- TaSe3 (P2_1/m, monoclinic), r2SCAN-relaxed structure, b < a < c: LAK (remark: without dispersion, so weakly bound layers or chains may lie too far apart; its Fermi surface is small, so slight doping could change this greatly) mean Fermi velocity vF 2.13 ×10⁵ m/s
- hexagonal close-packed Os, r2SCAN-relaxed structure: r2SCAN mean Fermi velocity vF 8.46 ×10⁵ m/s
- BaIr2P2 (I4/mmm, tetragonal), r2SCAN-relaxed structure: r2SCAN with spin–orbit coupling mean Fermi velocity vF 5.31 ×10⁵ m/s
- Ag2BiO3 (Pnna, orthorhombic), r2SCAN-optimized geometry with lattice parameters a < b < c: LAK (remark: its Fermi surface is small, so slight doping could change this greatly) mean Fermi velocity vF 3.41 ×10⁵ m/s
- Y2Ni12As7 (P-6, hexagonal), r2SCAN-relaxed structure: LAK mean Fermi velocity vF 2.28 ×10⁵ m/s
- YRh2Si (P63/mmc), r2SCAN structure: r2SCAN with spin–orbit coupling mean Fermi velocity vF 4.98 ×10⁵ m/s
- BaPb3 (R-3m), r2SCAN structure: LAK mean Fermi velocity vF 7.20 ×10⁵ m/s
- LuB2C (Pbam, orthorhombic), at the r2SCAN equilibrium geometry, lattice constants ordered c < a < b: PBEsol mean Fermi velocity vF 6.02 ×10⁵ m/s
- Ca3Tl5 (Cmcm), r2SCAN structure, axes b < a < c: LAK mean Fermi velocity vF 5.89 ×10⁵ m/s
- Mg2Rh (I4/mmm, tetragonal), r2SCAN-relaxed structure: LAK mean Fermi velocity vF 8.43 ×10⁵ m/s
- HfAg (P4/nmm, tetragonal), r2SCAN-relaxed structure: r2SCAN mean Fermi velocity vF 5.46 ×10⁵ m/s
- Sr3Au2 (R-3, rhombohedral), r2SCAN-relaxed structure: r2SCAN mean Fermi velocity vF 3.78 ×10⁵ m/s
- CaMgPb (Pnma, orthorhombic), r2SCAN-relaxed structure, b < a < c: LAK (remark: its Fermi surface is small, so slight doping could change this greatly) mean Fermi velocity vF 3.26 ×10⁵ m/s
- LaAuBi2 (P4/nmm, tetragonal), r2SCAN-relaxed structure: PBEsol (remark: without dispersion, so weakly bound layers or chains may lie too far apart) mean Fermi velocity vF 8.04 ×10⁵ m/s
- tetragonal Mo5Si3 (I4/mcm, tetragonal), r2SCAN-relaxed structure: LAK mean Fermi velocity vF 3.97 ×10⁵ m/s
- La2RhIn8 (P4/mmm, tetragonal), r2SCAN-relaxed structure: LAK mean Fermi velocity vF 7.75 ×10⁵ m/s